MoO2, sheet, +4% biaxial strain in its plane by HSE06 => ionization potential 7.02 eV
Al2SeS, sheet, +1.5% biaxial strain in its plane by RPBE => ionization potential 5.87 eV
CaSn3O4, sheet, +2% biaxial strain in its plane by PBEsol+D3(BJ) (remark: doubtful) => ionization potential 4.88 eV
NbOBrI, two-dimensional (2D) nanosheet by HSE06 => ionization potential 6.06 eV
Bi5SbTe9, two-dimensional (2D) nanosheet, strained +0.5% along both in-plane axes by r2SCAN+rVV10 => ionization potential 5.45 eV
ordered W0.5Mo0.5Te2, two-dimensional (2D) nanosheet by RPBE => ionization potential 4.70 eV
Sb2Se3, two-dimensional (2D) nanosheet, strained +2% along both in-plane axes by HSE06 => ionization potential 5.65 eV
WSeS, two-dimensional (2D) nanosheet, uniaxially strained by +0.75% along a shortest lattice vector by PBE (remark: doubtful) => ionization potential 5.23 eV